Computed values

Gd₃Mg₂AlSi₂O₁₂ (I4₁/acd, tetragonal) by r2SCAN → theoretical energy gap 4.03 eV